Computed values

carbon-doped 2H-WSe2 (P63/mmc) at a doping level of 6.7×10²⁰ atoms/cm³ (2.08% Se-site substitution), bulk layered material, ordered neutral dopants, lattice constants fixed at pristine r2SCAN+rVV10 values, SOC neglected / TASK on r²SCAN+rVV10 geometries (remark: not checked against measurements) / shift of the conduction band minimum on doping, referenced to the host atomic cores 0.077 eV / retained spectral weight at the conduction band minimum (CBM) 89 % / percentage contribution of carbon to the conduction band minimum (CBM) 0.2 %
Si3Ge:Mg (P-4m2, [Mg] = 7.5×10²⁰ cm⁻³, 2.08% of Si sites), chemically ordered alloy, neutral supercell dopants, site coordinated by 2 Si + 2 Ge, host r2SCAN lattice constants, mm2 site symmetry, SOC neglected / HSE06 on r²SCAN geometries (remark: not checked against measurements; its carriers are neither clearly free nor bound) / shift of the conduction band minimum on doping, referenced to the host atomic cores 0.062 eV / retained spectral weight at the conduction band minimum (CBM) 93 % / percentage contribution of magnesium to the conduction band minimum (CBM) 0.6 %
GaN:As (P63mc, [As] = 1.2×10²¹ cm⁻³, 2.78% of N sites), neutral dopants in a periodic supercell, undoped r2SCAN lattice parameters, without SOC / TASK on r²SCAN geometries (remark: not checked against measurements) / shift of the conduction band minimum on doping, referenced to the host atomic cores 0.054 eV / retained spectral weight at the conduction band minimum (CBM) 95 % / percentage contribution of arsenic to the conduction band minimum (CBM) 0.8 %
Si3Ge:O (P-4m2, [O] = 7.5×10²⁰ cm⁻³, 6.25% of Ge sites), ordered alloy, periodic array of neutral dopants, at the undoped r2SCAN lattice, site symmetry mm2, no spin-orbit coupling / r2SCAN (remark: not checked against measurements) / shift of the conduction band minimum on doping, referenced to the host atomic cores 0.217 eV / retained spectral weight at the conduction band minimum (CBM) 82 % / percentage contribution of oxygen to the conduction band minimum (CBM) 4.0 %
magnesium-doped c-BN (F-43m) (Mg on 1.56% of B sites, 1.3×10²¹ Mg atoms per cm³), neutral dopants in a periodic supercell, undoped r2SCAN lattice parameters, without SOC / TASK on r²SCAN geometries (remark: not checked against measurements; its carriers are neither clearly free nor bound) / shift of the conduction band minimum on doping, referenced to the host atomic cores 0.033 eV / retained spectral weight at the conduction band minimum (CBM) 98 % / percentage contribution of magnesium to the conduction band minimum (CBM) 0.9 % / minority-minus-majority spin splitting of the conduction band minimum (CBM) 0.001 eV
HfS2 (P-3m1) with As on 5.56% of the S sites (1.7×10²¹ cm⁻³), bulk layered crystal, periodic array of neutral dopants, at the undoped r2SCAN+rVV10 lattice, no spin-orbit coupling / TASK on r²SCAN+rVV10 geometries (remark: not checked against measurements; its carriers are neither clearly free nor bound) / shift of the conduction band minimum on doping, referenced to the host atomic cores 0.041 eV / retained spectral weight at the conduction band minimum (CBM) 99 % / percentage contribution of arsenic to the conduction band minimum (CBM) 1.1 % / minority-minus-majority spin splitting of the conduction band minimum (CBM) 0.019 eV
GaN (P63mc) with Mn on 2.78% of the Ga sites (1.2×10²¹ cm⁻³), periodic array of neutral dopants, at the undoped r2SCAN lattice, site symmetry 3m, no spin-orbit coupling / TASK on r²SCAN geometries (remark: not checked against measurements) / shift of the conduction band minimum on doping, referenced to the host atomic cores 0.055 eV / retained spectral weight at the conduction band minimum (CBM) 99 % / percentage contribution of manganese to the conduction band minimum (CBM) 0.4 % / minority-minus-majority spin splitting of the conduction band minimum (CBM) 0.033 eV
zinc-doped c-BN (F-43m) (Zn on 3.12% of B sites, 2.7×10²¹ Zn atoms per cm³), neutral dopants in a periodic supercell, undoped r2SCAN lattice parameters, without SOC / r2SCAN (remark: not checked against measurements; its carriers are neither clearly free nor bound) / shift of the conduction band minimum on doping, referenced to the host atomic cores 0.112 eV / retained spectral weight at the conduction band minimum (CBM) 96 % / percentage contribution of zinc to the conduction band minimum (CBM) 4.5 % / minority-minus-majority spin splitting of the conduction band minimum (CBM) 0.011 eV
Ge (Fd-3m) with O on 3.12% of the Ge sites (1.4×10²¹ cm⁻³), periodic array of neutral dopants, at the undoped r2SCAN lattice, site symmetry mm2, no spin-orbit coupling, conduction band edge taken at L / LAK on r²SCAN geometries (remark: not checked against measurements; the host is distorted throughout the cell; another form is close in energy, and other methods may prefer it; its carriers are neither clearly free nor bound) / shift of the conduction band minimum on doping, referenced to the host atomic cores 0.086 eV / retained spectral weight at the conduction band minimum (CBM) 75 % / percentage contribution of oxygen to the conduction band minimum (CBM) 1.0 %